α-quartz SiO2(0001) covered with geminal silanols at a density of 9.7 nm⁻², band of the O-H stretch of hydrogen-bonded OH bonded to Si (the lower in wavenumber of 2 such; one mode per cell) at the reacting site after the step O-H* + SiMe3(NMe2) → O-SiMe3* + HNMe2, 1.4 nm² surface cell by rev-vdW-DF2 (remark: the product may have lower forms) → mean length of the stretching bonds 0.998 Å
H–Si(100)(2×1) with one Si–H bond per dimer atom, band of the symmetric B-Cl stretch of Cl bonded to B (mixed with the Si-B stretch of B bonded to two Cl and Si; motion of the slab's own bonds; the lower in wavenumber of 2 such; one mode per cell) at the reacting site after the step Si-H* + BCl3 → Si-BCl2* + HCl, 1.2 nm² surface cell by DFT (PBEsol) (remark: the product may have lower forms) → mean length of the stretching bonds 1.748 Å